| Crystal | Space group | System | Functional | Remark | Result |
|---|---|---|---|---|---|
| orthorhombic aluminum tetraoxycarbide | #36 | (100)-oriented surface | band alignment in G0W0 (on r²SCAN's bands) | - | quasiparticle ionisation energy (IE) from G_0W_0 8.29 eV; electron affinity χ at the G_0W_0 level 2.02 eV |
| rhombohedral Sc2O | #166 | - | DFT-r2SCAN | - | ρ 3.77 g/cm^3; cohesive energy 5.68 eV/atom; total DOS at the Fermi energy 0.794 per eV per atom |
| orthorhombic Ba2AlSi | #38 | (010)-oriented surface | DFT-r2SCAN | on (010), with the saddle 0.13 eV below the gas | r2SCAN NH3(g) dissociative chemisorption barrier 0.00 eV |
| triclinic Na6UMo4O18 | #2 | (100)-oriented surface | DFT-r2SCAN | perhaps lowered by a distortion | specific surface energy 0.4 J/m² |